Computed values

[DFT (PBEsol)] hexagonal Al2B6Sc (P6/mmm): N(E) within ~0.2 eV of E_F = 0.180 states/eV per atom, modulus of rigidity (Hill average) = 151.8 GPa, modulus of elasticity (Hill average) = 362.6 GPa, elastic stiffness constant C11 = 532.5 GPa, elastic stiffness constant C12 = 104.6 GPa, elastic stiffness constant C13 = 39.58 GPa
[DFT (PBEsol)] rhombohedral AsB4N2P (R3m): N(E) within ~0.2 eV of E_F = 0.048 states/eV per atom, modulus of rigidity (Hill average) = 134.6 GPa, modulus of elasticity (Hill average) = 331.5 GPa, elastic stiffness constant C11 = 338.4 GPa, elastic stiffness constant C12 = 129.9 GPa, elastic stiffness constant C13 = 95.98 GPa
[LDA+SOC] hexagonal AlRu5 (P-62m), in the Cu5Al lattice: N(E) within ~0.2 eV of E_F = 1.075 states/eV per atom
[optB86b-vdW] trigonal AlAsIn2P2 (P-3m1): N(E) within ~0.2 eV of E_F = 0.452 states/eV per atom
[HISS] hexagonal InTi2 (P6_3/mmc): N(E) within ~0.2 eV of E_F = 0.584 states/eV per atom
[OFR2] orthorhombic As4Co2LaMn2Y (C222), in the LaYMn2Co2P4 lattice: N(E) within ~0.2 eV of E_F = 0.484 states/eV per atom
[hybrid DFT (HSE06)] trigonal Cu2Ge2LaMg (P-3m1), in the MgLaPd2Ge2 lattice: N(E) within ~0.2 eV of E_F = 0.340 states/eV per atom
[HISS] rhombohedral InSb2Sn (R-3m) (remark: doubtful): N(E) within ~0.2 eV of E_F = 0.381 states/eV per atom
[hybrid DFT (HSE06)] hexagonal CZr (P6/mmm): N(E) within ~0.2 eV of E_F = 0.375 states/eV per atom
[rSCAN] tetragonal Hf2InV (P4/mmm): N(E) within ~0.2 eV of E_F = 0.971 states/eV per atom, avg. Fermi velocity v_F = 3.024 10⁵ m/s
[HSEsol] tetragonal BiIn (P4/nmm), shear strain of +0.75% between the [100] and [001] directions: N(E) within ~0.2 eV of E_F = 0.203 states/eV per atom, avg. Fermi velocity v_F = 7.443 10⁵ m/s, elastic strain energy = 0.173 meV atom⁻¹, τ = 0.253 GPa
[optB88-vdW] ZrAuCd2 (P4/mmm): N(E) within ~0.2 eV of E_F = 0.860 states/eV per atom, avg. Fermi velocity v_F = 4.200 10⁵ m/s
[hybrid DFT (HSE06)] orthorhombic Cd2CuTi6 (Fmmm), uniaxial strain ε = +0.75% along [010]: N(E) within ~0.2 eV of E_F = 0.352 states/eV per atom
[hybrid DFT (HSE06)] tetragonal RhSc3Zn2 (P4/mmm): N(E) within ~0.2 eV of E_F = 0.518 states/eV per atom
[DFT (PBEsol)] trigonal ordered Sn0.5Ge1.5C (P3m1), P = 2.5 GPa: N(E) within ~0.2 eV of E_F = 0.166 states/eV per atom
[WC] HfNbTi2C4 (P2/m): N(E) within ~0.2 eV of E_F = 0.252 states/eV per atom
[hybrid DFT (HSE06)] hexagonal N2SSc4Sn (P-6m2): N(E) within ~0.2 eV of E_F = 0.277 states/eV per atom
[hybrid DFT (HSE06)] trigonal AuPdSb2 (P-3m1): N(E) within ~0.2 eV of E_F = 0.332 states/eV per atom, avg. Fermi velocity v_F = 8.418 10⁵ m/s
[DFT (PBEsol)] cubic ordered Ba0.5Sr0.5Al2 (F-43m): N(E) within ~0.2 eV of E_F = 0.542 states/eV per atom, isotropically averaged Drude plasma energy = 4.725 eV, direction-averaged ρλ = 14.37 10⁻¹⁶ Ω m²
[DFT (r2SCAN)] tetragonal AsTiV (P4/nmm): N(E) within ~0.2 eV of E_F = 0.555 states/eV per atom, isotropically averaged Drude plasma energy = 2.938 eV, free-carrier plasma energy in the ab plane = 3.355 eV, ħω_p,c = 1.840 eV, direction-averaged ρλ = 19.83 10⁻¹⁶ Ω m², ρλ perpendicular to the c-axis = 16.80 10⁻¹⁶ Ω m²
[DFT-LDA] cubic AuHfLi2 (F-43m): N(E) within ~0.2 eV of E_F = 1.139 states/eV per atom, avg. Fermi velocity v_F = 1.525 10⁵ m/s
[PBEsol+D3(BJ)] LaMgZn2Al2 (P-3m1): N(E) within ~0.2 eV of E_F = 0.440 states/eV per atom
[rVV10] trigonal CSe2TaTi (P3m1): N(E) within ~0.2 eV of E_F = 0.411 states/eV per atom, modulus of rigidity (Hill average) = 35.38 GPa, modulus of elasticity (Hill average) = 90.37 GPa, elastic stiffness constant C11 = 213.3 GPa, elastic stiffness constant C12 = 58.49 GPa, elastic stiffness constant C13 = 19.24 GPa
[LAK] FeCo4Ni (P3m1): N(E) within ~0.2 eV of E_F = 0.672 states/eV per atom, near-E_F spin polarization = -64.88 %, largest atomic spin magnetic moment = 2.854 Bohr magnetons